formula & space group & functional & heat of formation [eV atom⁻¹] \\
\hline
Tl4Al6SiO13 & I-4c2 & r2SCAN & -2.6 \\